Simulation summary

Crystal  Space group  Functional  VRH shear modulus G [GPa]  VRH Young's modulus [GPa]
orthorhombic Co2Fe3Mn  Cmmm  PET-OMat-S (machine-learned potential)  89.99  233.6